Calculated properties

Formula	Space group	Case	Functional	Remark	Surface energy [J/m2]
AgFe2LiTe4	I-4, tetragonal	(112)-oriented surface	r2SCAN+rVV10	may be polar	0.5
Ag2O3Se	P21/c, monoclinic	(012)-oriented surface	r2SCAN+rVV10	-	0.5
Lu2OsReRu8Sn5Ta3	P1, triclinic	(211)-oriented surface	r²SCAN	-	2.2
scheelite-type LuO4V	-	(112)-oriented surface	r²SCAN	-	1.1
CMgN2Ti2	P-3m1, trigonal	(01-14)-oriented surface	r²SCAN	-	1.4
MgNiTi4N6	P21/m	(10-2) surface	r²SCAN	-	1.3
LiN4Ta3	Pmma, orthorhombic	(011)-oriented surface	r²SCAN	-	2.2
Ba8Mn8O21	C2, monoclinic	(20-1)-oriented surface	r²SCAN	-	1.1